{"compound": "Ni2Pt3", "space_group": "No. 213", "system": "element: Ni", "method": "r2SCAN", "field gradient Vzz at Ni [10²¹ V/m²]": -1.30, "asymmetry η of the gradient at Ni": 0.00, "quadrupole coupling of ⁶¹Ni [MHz]": 5.08, "quadrupole resonance frequency of ⁶¹Ni [MHz]": 2.54}